DFT (PBEsol) run on Ga₂Ti₂O₇(010) (P2₁/c, monoclinic), 14.7 Å film finished: electron affinity = 4.2 eV
DFT (PBEsol) run on Lu2MnSe4 (Fd-3m) finished: largest spin moment on one atom = 4.253 μB
SevenNet-l3i5 (machine-learned potential) run on Pt₅AuZn₂ (Pbam, orthorhombic), neutral Zn on the Pt site (Zn_Pt) (site 3 of 3), 32-atom cell, from the pure elements finished: formation energy = -0.6 eV
DFT (PBEsol) run on fluorite-type uranium dinitride(111), 12.1 Å film finished: surface energy = 1.2 J/m2
HISS run on Mg₂In₃ (R-3m, rhombohedral) finished: calculated band gap = 0.0 eV
r²SCAN+D3(BJ)-ATM run on SrLa₂HfO₆ (R3, rhombohedral), substitutional N impurity at the O site (N_O) (next to 1 Hf, 2 La and 1 Sr), 1 in 18 finished: net spin moment of the cell = 1 μB, largest spin moment on one atom = 0.723 μB
hybrid DFT (HSE06) run on V6Pd3NiAg2 (C2/m) finished: calculated band gap = 0.0 eV
DFT (r2SCAN) run on MgYAu2 (P4/mmm) finished: lattice constant a = 3.431 Å, lattice constant c = 6.900 Å
DFT (r2SCAN) run on Bi₂SO₆ (C2/c, monoclinic) finished: hole mass (harmonic mean over directions) = 1.349 m_e
hybrid DFT (HSE06) run on Li₂CaBr₄(110) (C2/m, monoclinic), 16.2 Å film finished: calculated smallest direct gap = 5.644 eV
HISS run on AlGeTe₃ (P-31m, trigonal), nanosheet, 2 layers finished: calculated smallest direct gap = 2.203 eV, hole mass (harmonic mean over directions) = 0.237 m_e
CAM-B3LYP run on TiSn₄S₉Se (P1, triclinic), neutral Sn on the S site (Sn_S) (site 9 of 9), 30-atom cell finished: calculated widest gap near the Fermi level = 2.674 eV, calculated gap between filled and empty levels = 2.674 eV
DFT (PBEsol) run on Pd₂Al (Pnma, orthorhombic), substitutional Au impurity at the Al site (Au_Al), 1 in 8 finished: substitution energy = 2.4 eV
hybrid DFT (HSE06) run on Sn₂TeSe₆, neutral Sn on the Se site (Sn_Se) (next to 1 Sn and 2 Te) in a sheet, 27-atom cell (remark: doubtful) finished: electron affinity = 4.7 eV
DFT (PBEsol) run on InAl₂N₃(100) (Imm2, orthorhombic), 9.6 Å film finished: ionization energy = 5.4 eV
DFT (PBEsol) run on Zr₃Mn₂Zn (P4/mmm, tetragonal) finished: lowest optical phonon at the zone centre (negative if imaginary) = 49.96 cm⁻¹